formula & space group & system & functional & shortest F-Cu distance [Å] & displacement of F off the lattice site [Å] \\
\hline
Cu & Fm-3m & substitutional W-F pair (both on Cu sites), 108-site supercell, 4.59 Å apart, on lattice sites 4.37 Å apart, sharing no host neighbours & r²SCAN & 2.22 & 0.39 \\